First-principles data

| formula | space group | method | remark | heat of formation [eV atom⁻¹] |
|---|---|---|---|---|
| HfVSe4 | Cmmm | WC | doubtful: it includes the strain energy of another functional's geometry | -0.82 |